Computed values

Q: What does r2SCAN give for orthorhombic PtP₂O₆ in Pmna?
A: The static dielectric constant is 4.6.

Q: What does r2SCAN+U and HSE06 give for Ce(HCO2)3 in R3m?
A: The static dielectric constant is 7.6.